Calculated properties

We ran r2SCAN+rVV10 on Fr4HgSb2 [R-3m, No. 166] and found that its volume is 55 Å³ per atom.
We ran DFT (r2SCAN) on Ir2ZnIn [Fm-3m, No. 225] and found that its states at the Fermi level is 0.25 per eV per atom.
We ran DFT (r2SCAN) on Nb2CoIrSn2 [Pm, No. 6] and found that its electrons per atom (filled shells, Nb 4d) is 4.2, its band centre from the valence band top (filled shells, Nb 4d) is -2.00 eV, its electrons per atom (filled shells, Co 3d) is 7.9, its band centre from the valence band top (filled shells, Co 3d) is -1.46 eV, its electrons per atom (filled shells, Ir 5d) is 8.0 and its band centre from the valence band top (filled shells, Ir 5d) is -2.98 eV.
When Sc5As2Te2 [Cmce, No. 64] is calculated with DFT (r2SCAN), the states at the Fermi level is 0.48 per eV per atom.
We ran DFT (r2SCAN) on AgZn2GaO4 [I-42m] and found that its electron density of states mass is 0.19 m_e, its effective density of conduction states at 300 K is 2.1e+18 per cm³, its distance to the next conduction band is 4.98 eV, its hole mass is 3.7 m_e, its hole density of states mass is 9.6 m_e and its effective density of valence states at 300 K is 7.5e+20 per cm³.
When Ba3Si2P4 [C2/c, No. 15] is calculated with r2SCAN+rVV10, the electrons per atom (filled shells, Ba 5p) is 6.0, the band centre from the valence band top (filled shells, Ba 5p) is -13.03 eV, the electrons per atom (filled shells, Si 3p) is 2.5, the electrons per atom (filled shells, P 3p) is 4.4 and the band centre from the valence band top (filled shells, P 3p) is -1.83 eV.
We ran DFT (r2SCAN) on Y3Ni2Ga4 [C2/m, No. 12] and found that its bulk modulus is 88 GPa.
We ran DFT (r2SCAN) on La5AuGa4Al15 [I4mm] and found that its nearest neighbours (Ga–Al) is 2.50 Å, its nearest neighbours (Au–Al) is 2.52 Å and its nearest neighbours (La–Al) is 3.26 Å.
When TlBaMnCl5 [C2/c, No. 15] is calculated with r2SCAN+U+rVV10, the calculated band gap is 4.6 eV.
We ran r2SCAN+rVV10 on Cs2Sr2BiAs [P4mm, No. 99] and found that its mean Bader charge (Cs) is 0.68 e, its mean Bader charge (Sr) is 1.33 e, its mean Bader charge (Bi) is -1.97 e and its mean Bader charge (As) is -2.05 e.
When LiSc2SbO6 [R3, No. 146] is calculated with r2SCAN+SOC, the valence spin splitting is 3 meV and the conduction spin splitting is 0.00 meV.
We ran DFT (r2SCAN) on YRh2Ga3 [P6/mmm] and found that its interband ε2 (3 eV) is 8.4 and its interband ε2 (5 eV) is 7.1.
We ran DFT (r2SCAN) on Ti4VRu5 [P4/mmm] and found that its electrons per atom (filled shells, Ti 3d) is 2.7, its band centre from the Fermi level (filled shells, Ti 3d) is -2.86 eV, its electrons per atom (filled shells, V 3d) is 3.7, its band centre from the Fermi level (filled shells, V 3d) is -2.71 eV, its electrons per atom (filled shells, Ru 4d) is 7.4 and its band centre from the Fermi level (filled shells, Ru 4d) is -3.21 eV.
When UO2(C2O4)·3H2O [P21/c, No. 14] is calculated with r2SCAN+rVV10, the electrons per atom (filled shells, C 2p) is 1.8, the band centre from the valence band top (filled shells, C 2p) is -6.28 eV, the electrons per atom (filled shells, O 2p) is 4.7 and the band centre from the valence band top (filled shells, O 2p) is -3.09 eV.
We ran r2SCAN+rVV10 on BaFeC [P4/nmm, No. 129] and found that its field gradient Vzz (Ba) is -21.7 ×10²¹ V/m², its field gradient's asymmetry (Ba) is 0.00, its quadrupole coupling size (Ba) is 124 MHz, its highest NQR line (Ba) is 61.8 MHz, its field gradient Vzz (Fe) is 5.80 ×10²¹ V/m² and its field gradient's asymmetry (Fe) is 0.00.
When Ca2Ag3GaAl4 [P-4m2, No. 115] is calculated with DFT (r2SCAN), the wavelength (dip in reflectance) is 440 nm and the reflectance (dip in reflectance) is 50 %.
We ran DFT (r2SCAN) on BiAsO4 (bismuth arsenate) [I41/a, No. 88] and found that its gap slope with pressure is 21.2 meV/GPa, its calculated gap slope with log volume is -3.01 eV, its calculated least direct gap slope with log volume is -3.31 eV and its hydrostatic bulk modulus is 142 GPa.
We ran r2SCAN+rVV10 on In3Sn4Te8 [C2/m, No. 12] and found that its states at Fermi level with spin-orbit coupling is 0.36 per eV per atom.
When Ti6InGa [Pm-3] is calculated with DFT (r2SCAN), the states at the Fermi level per eV per atom of its element (Ti 3d) is 1.23, the states at the Fermi level per eV per atom of its element (In 5s) is 0.017, the states at the Fermi level per eV per atom of its element (In 5p) is 0.30, the states at the Fermi level per eV per atom of its element (Ga 4s) is 0.018 and the states at the Fermi level per eV per atom of its element (Ga 4p) is 0.28.
We ran DFT (r2SCAN) on HfTiMoZn [P4mm, No. 99] and found that its nearest neighbours (Ti–Mo) is 2.71 Å, its nearest neighbours (Ti–Zn) is 2.78 Å and its nearest neighbours (Hf–Mo) is 2.82 Å.
When YNbRu2 [P4/mmm, No. 123] is calculated with DFT (r2SCAN), the reflectance (450 nm) is 52 %, the reflectance (550 nm) is 57 %, the reflectance (633 nm) is 55 % and the reflectance (650 nm) is 55 %.
We ran r2SCAN+rVV10 on WMo3Se4S4 [P3m1] and found that its gap slope with pressure is -22.4 meV/GPa, its calculated gap slope with log volume is 0.89 eV, its calculated least direct gap slope with log volume is -1.84 eV and its hydrostatic bulk modulus is 39.9 GPa.
When Li2BeTiO4 [I-4, No. 82] is calculated with DFT (r2SCAN), the mean electron mass is 19.00 electron masses.
When Mg2As2O5 [P-1, No. 2] is calculated with DFT (r2SCAN), the distance to the next valence band is 0.39 eV.
We ran r2SCAN+rVV10 on C2H3KN8O2 [P-1] and found that its mean Bader charge (K) is 0.89 e, its mean Bader charge (C) is 1.65 e, its mean Bader charge (O) is -0.59 e, its mean Bader charge (N) is -0.57 e and its mean Bader charge (H) is 0.53 e.
When BaInAs [Pnma] is calculated with r2SCAN+rVV10, the absorption of a small sphere in water (400 to 700 nm) is 11 μm²/μm³ and the absorption of a small sphere in water (700 to 1350 nm) is 3.7 μm²/μm³.
When LaAu2AlSn [P4/nmm, No. 129] is calculated with DFT (r2SCAN), the nearest neighbours (Au–Al) is 2.58 Å, the nearest neighbours (Au–Sn) is 2.68 Å and the nearest neighbours (La–Sn) is 3.42 Å.
When Ta3Mn4Al [P4/mmm, No. 123] is calculated with DFT (r2SCAN), the net moment is 0.7 μB per atom.
We ran r2SCAN+U on FeAl2O4 (iron aluminate) [I41/amd, No. 141] and found that its hole mass (in the ab plane) is 5.8 m_e and its hole mass (along c) is 3.9 m_e.
We ran r2SCAN+rVV10 on ScPuBr5 [P21/m, No. 11] and found that its effective density of valence states at 300 K is 1.4e+20 per cm³, its distance to the next valence band of its spin is 0.00 eV and its distance to the valence top of the other spin is 2.77 eV.
When MgTiIr2 [Fm-3m, No. 225] is calculated with DFT (r2SCAN), the gap slope with pressure is 5.5 meV/GPa, the calculated gap slope with log volume is -1.18 eV, the calculated least direct gap slope with log volume is -0.82 eV and the hydrostatic bulk modulus is 215 GPa.
When Sr2PH [P21/c, No. 14] is calculated with DFT (r2SCAN), the volume is 25 Å³ per atom.